1. antiparallel bilayer of BN in Ab Cb stacking, sites labeled bottom to top, uppercase for anions and lowercase for cations: DFT-LDA (remark: not checked against measurements) energy relative to Ab Ba stacking 2.67 meV per unit cell, interlayer spacing between the facing atomic planes 3.261 Å, interlayer shear mode of rigid layers 29.5 cm-1, interlayer breathing mode of rigid layers 79.5 cm-1